DFT results

Within TM, LaRh2Si2N (I4/mmm, no. 139) (remark: doubtful: it includes the strain energy of another functional's geometry) is found to have an E_form of -1.20 eV atom⁻¹.